First-principles data

At the r2SCAN+U level, Co(SO4)2 (P1) shows a formation energy of -1.20 eV/atom.